Task: estimate the r2SCAN result for interstitial H in amorphous In-Ga-O with an In/Ga atomic ratio of 1/5 (remark: a learned potential made the glass; not checked against measurements; the RPA puts such levels lower in energy; some of its traps are shallow in r2SCAN, and may ionise in a larger cell).
Answer: spread (1σ) of the +1/-1 defect transition level over sites 0.22 eV and std. dev. of ε(+1/-1) across sites, each charge state taken after any hop to lower energy 0.24 eV

Task: estimate the HSE06 result for vacant O site in amorphous In$_{2}$O$_{3}$ (remark: a learned potential made the glass; not checked against measurements; the RPA puts such levels lower in energy; leaves out sites that trap nothing; some of its traps are shallow in r2SCAN, and may ionise in a larger cell).
Answer: spread (1σ) of the +2/0 defect transition level over sites 0.31 eV, std. dev. of ε(+2/0) across sites, each charge state taken after any hop to lower energy 0.21 eV and SD over sites of the +2/0 charge transition level, without a site change between charge states 0.30 eV

Q: What does r2SCAN give for N_O in amorphous In-Ga-Zn-O (In:Ga:Zn = 3:1:2) (remark: a learned potential made the glass; not checked against measurements, and a related check on crystals missed; a single hole may be bound too weakly)?
A: The spread (1σ) of the +1/0 defect transition level over sites is 0.44 eV, the spread (1σ) of the 0/-1 defect transition level over sites is 0.45 eV, the standard deviation over sites of the (+1/0) transition level above the valence band maximum is 0.44 eV and the standard deviation over sites of the (0/-1) transition level above the valence band maximum is 0.47 eV.

Task: estimate the DD-PBE0 result for N on O's site in amorphous InGaZnO4 (cooled at 270 K/ps) (remark: a learned potential made the glass; not checked against measurements, and a related check on crystals missed).
Answer: spread (1σ) of the +1/-1 defect transition level over sites 0.30 eV and standard deviation over sites of the (+1/-1) transition level above the valence band maximum 0.29 eV

Q: What does HISS give for the F dopant at the O site of amorphous In-Zn-O with cation ratio In:Zn = 1:1 (remark: a learned potential made the glass; not checked against measurements; some sites trap no further electrons; some of its traps are shallow in r2SCAN, and may ionise in a larger cell)?
A: The spread (1σ) of the +1/-1 defect transition level over sites is 0.58 eV.

Task: estimate the HSE06 result for an O vacancy with two H inside, in amorphous InGaO (cation ratio In:Ga = 2:1) (remark: a learned potential made the glass; not checked against measurements; the RPA puts such levels lower in energy).
Answer: spread (1σ) of the +2/0 defect transition level over sites 0.16 eV and std. dev. of ε(+2/0) across sites, each charge state taken after any hop to lower energy 0.19 eV

Q: What does r2SCAN give for interstitial H in amorphous Ga-Zn oxide (Ga:Zn = 5:1) (remark: a learned potential made the glass; not checked against measurements; the RPA puts such levels lower in energy; some of its traps are shallow in r2SCAN, and may ionise in a larger cell)?
A: The spread (1σ) of the +1/-1 defect transition level over sites is 0.17 eV and the std. dev. of ε(+1/-1) across sites, each charge state taken after any hop to lower energy is 0.17 eV.

Task: estimate the DD-PBE0 result for F_O in amorphous In-Ga-Zn-O (In:Ga:Zn = 5:1:3) (remark: a learned potential made the glass; not checked against measurements; some sites trap no further electrons; some of its traps are shallow in r2SCAN, and may ionise in a larger cell).
Answer: spread (1σ) of the +1/-1 defect transition level over sites 0.31 eV

Task: estimate the HSE06 (relaxed in HSE06) result for interstitial O in amorphous Ga-Zn-O with an Ga/Zn atomic ratio of 1/5 (remark: a learned potential made the glass; not checked against measurements, and a related check on crystals missed).
Answer: spread (1σ) of the 0/-2 defect transition level over sites 0.11 eV, spread (1σ) of the 0/-1 defect transition level over sites 0.29 eV, spread (1σ) of the -1/-2 defect transition level over sites 0.24 eV, standard deviation over sites of the (0/-2) transition level above the valence band maximum 0.11 eV, standard deviation over sites of the (0/-1) transition level above the valence band maximum 0.29 eV and standard deviation over sites of the (-1/-2) transition level above the valence band maximum 0.24 eV

Q: What does HSE06 (relaxed in HSE06) give for H_O (one H on an O site) in amorphous In-Ga-Zn oxide with In:Ga:Zn = 2:1:2 (remark: a learned potential made the glass; not checked against measurements; the RPA puts such levels lower in energy; leaves out sites that trap nothing; some of its traps are shallow in r2SCAN, and may ionise in a larger cell)?
A: The spread (1σ) of the +1/-1 defect transition level over sites is 0.18 eV and the std. dev. of ε(+1/-1) across sites, each charge state taken after any hop to lower energy is 0.24 eV.

Q: What does DD-PBE0 give for interstitial H in amorphous In-Zn-O with an In/Zn atomic ratio of 1/3 (remark: a learned potential made the glass; not checked against measurements; some of its traps are shallow in r2SCAN, and may ionise in a larger cell)?
A: The spread (1σ) of the +1/-1 defect transition level over sites is 0.21 eV, the std. dev. of ε(+1/-1) across sites, each charge state taken after any hop to lower energy is 0.21 eV and the site-to-site standard deviation of the charge transition level ε(+1/-1) with the -1 state restricted to the hydride is 0.16 eV.

Q: What does DD-PBE0 give for an O vacancy holding two H in amorphous In-Zn oxide (In:Zn = 5:1) (remark: a learned potential made the glass; not checked against measurements)?
A: The spread (1σ) of the +2/0 defect transition level over sites is 0.18 eV and the std. dev. of ε(+2/0) across sites, each charge state taken after any hop to lower energy is 0.18 eV.